Q: What does Boltzmann equation in the hybrid HSE06 give for Zn4TeS3 (R3m)?
A: The share of the lattice thermal conductivity that is tunnelling between modes at 300 K by the Boltzmann equation in HSE06 is 2.00 %, the ratio of the best direction's lattice thermal conductivity to the worst's at 300 K by the Boltzmann equation in HSE06 is 1.42, the lattice thermal conductivity in its worst direction at 300 K by the Boltzmann equation in HSE06 is 8.29 W/(m K), the mean width of the phonons, as a share of their frequency, in HSE06 at 300 K is 2.0 % and the mean lattice thermal conductivity at 300 K by the Boltzmann equation in HSE06 is 10.61 W/(m K).

Task: estimate the r²SCAN with the coupling to phonons result for Mg2ZrN2 (P-3m1).
Answer: Sommerfeld coefficient γ in r2SCAN, with any correction for spin-orbit coupling 3.63 mJ/(mol K²)

Task: estimate the DFT-r2SCAN result for the (010) facet of RuAsTe (P2₁/c).
Answer: surface energy 1.1 J/m2

Q: What does DFT-r2SCAN give for Ba₆ThO₈ (Fm3̄m)?
A: The net magnetic moment is 0.0 μB/atom.

Q: What does DFT-r2SCAN give for the (0001) facet of Pm₃Er (P6₃/mmc)?
A: The work function is 3.3 eV.

Q: What does DFT-r2SCAN give for Cu₃VTe₃Se (R3m)?
A: The bulk modulus is 36 GPa.

Q: What does DFT-HSE06 give for Cs₂K₂Cd₃O₅ (P1̄)?
A: The calculated least direct gap is 2.56 eV, the density is 5.11 g/cm³ and the energy above competing phases is -13 meV/atom.

Task: estimate the DFT-r2SCAN result for Ca₄PBr₅ (C2/m).
Answer: shear modulus 15 GPa and Young's modulus 36 GPa